Simulation summary

## Rh6Fe5Cr (space group Immm)
DFT-r2SCAN results
states at the Fermi level: 0.49 per eV per atom

## Sn4Sc3Ba2 (space group P21/c)
DFT-r2SCAN results
states at the Fermi level: 0.22 per eV per atom